Calculated properties

compound & symmetry & case & method & remark & net magnetic moment [μB/atom] \\
\hline
Ca2VO4 & - & (010) film, approximately 14 Å thick, indexed in the ordered unit cell, with Sr on the outermost Ca sites & HSE06 hybrid DFT & - & 0.14 \\
cobalt & P6/mmm & (0001) facet, slab thickness = 6.4 Å & r2SCAN meta-GGA & - & 1.90 \\
rock-salt neptunium nitride & - & (001) facet, slab thickness = 4.8 Å & DFT (PBEsol) & - & 1.91 \\
RuCo4NiCu2 & Immm & - & DFT (PBEsol) & - & 0.86 \\
InZnVF6 & P312 & (11-20) facet, slab thickness = 5.3 Å & DFT (PBEsol) & - & 0.22 \\
chromium selenide bromide & P3m1 & sheet, 1-layer slab & rVV10+SOC & - & 1.00 \\
NiTeO4 & Imma & - & HSE06 hybrid DFT & not the ground state & 0.33 \\
DyTiGe & - & (001) film, about 8 Å thick, with Er for the outermost Dy & DFT (PBEsol) & - & 0.90 \\
Pr2S2Te & I4/mmm & - & HSE06 hybrid DFT & - & 0.80 \\
ZrCrGe & P-62m & (10-10) facet, slab thickness = 17.5 Å & r2SCAN meta-GGA & - & 0.76 \\
Nd2CN2O2 & P-3m1 & - & PBEsol+SOC & - & 0.84 \\
CoFCl & P21/m & sheet, 1-layer slab & r²SCAN+rVV10 & - & 1.00 \\
MgRuCo2C & P4/mmm & - & DFT (PBEsol) & - & 0.36 \\
NaRhF6 & Fm-3m & (001) surface, 4.2 Å film & r²SCAN+rVV10 & - & 0.25 \\
Na2Li2NpO5 & Cm & (010) facet, slab thickness = 6.7 Å & DFT (PBEsol) & - & 0.10 \\
MnTiVS4 & Cm & - & r2SCAN meta-GGA & - & 1.14 \\
Co4Pt & I4/m & (110) facet, slab thickness = 4.0 Å & DFT (PBEsol) & - & 1.60 \\
Cu2MnSiS4 & I-42m & (100) facet, slab thickness = 13.2 Å & DFT (PBEsol) & - & 0.62 \\
Ta4Co3Ru5Al4 & P-43m & - & r2SCAN meta-GGA & - & 0.19 \\
Co4PtNi3 & R3m & - & DFT (PBEsol) & - & 1.12 \\
ZrCoC & P-62m & (10-10) facet, slab thickness = 10.3 Å & HSE12s & - & 0.46 \\
RuCrO4 & Cmmm & (100) surface, 12.6 Å film & r²SCAN+rVV10 & doubtful & 0.34 \\
samarium orthoferrite & Pnma & (100) facet, slab thickness = 10.6 Å & DFT (PBEsol) & doubtful: the cells may differ in a second way, such as a distortion that only some of them made, so their differences needn't come from the stated change & 1.18 \\
CoPt2Ni3 & P-3m1 & (10-10) surface, 4.6 Å film & HSE06 hybrid DFT & doubtful: the run may have ended in a false, metastable or unconverged electronic or spin state & 0.96 \\